First-principles data

## TaNb3Ru4 [P4/mmm], (110) surface, 4.3 Å film
HSE12s results
work function: 4.43 eV